Simulation summary

AuSnSe4 (space group C2/m, No. 12) by r2SCAN+rVV10 => mean Au Bader volume 20.1 Å3, mean Sn Bader volume 17.2 Å3, mean Se Bader volume 25.0 Å3
La3CuN (space group P4/mbm, No. 127) by r2SCAN+rVV10 => PDOS(EF) of lanthanum 5d orbitals per eV per atom of La 0.90, PDOS(EF) of lanthanum 4f orbitals per eV per atom of La 0.068, PDOS(EF) of copper 3d orbitals per eV per atom of Cu 0.14, PDOS(EF) of nitrogen 2p orbitals per eV per atom of N 0.046
Ga2GeO4F2 (space group Pnma) by r2SCAN + SOC => valence-band spin splitting 0.00 meV, valence-band spin-splitting constant 0.00 eV Å, CB spin splitting 0.00 meV, conduction band spin splitting parameter αc 0.00 eV Å
BaAu10Bi (space group Pmmm, No. 47) by r²SCAN => reflectance (λ = 450 nm) 48 %, reflectance (λ = 550 nm) 56 %, reflectance (λ = 633 nm) 60 %, reflectance (λ = 650 nm) 61 %
RbNaThSe3 (space group P2_1/m, No. 11) by r2SCAN+rVV10 => magnitude of CQ(Na) 0.692 MHz, highest nuclear quadrupole resonance frequency of sodium 0.399 MHz, main component Vzz of the EFG tensor at Th 12.7 ×10²¹ V/m², ηQ(Th) 0.09, magnitude of CQ(Th) 956 MHz, highest nuclear quadrupole resonance frequency of thorium 286 MHz
Pd2Cu5Au (space group I4/mmm, No. 139) by r²SCAN => average imaginary part of the interband relative permittivity (800–2500 nm) 18
AgRuF5 (space group C2/c, No. 15) by r²SCAN => enthalpy of formation -1.76 eV per atom
LaPdPt2 (space group R-3m, No. 166) by r²SCAN => enthalpy of formation -0.97 eV per atom